[HSE06 on r2SCAN geometries] a-InGaZnO4 at a low density of 5.24 g/cm³, O atom (bonded to 4 In at 2.11 to 2.37 Å), defect-free, quenched sample 8 (remark: such values missed their lab check; a learned potential made the glass): quadrupole coupling C_Q of ¹⁷O = -1.17 MHz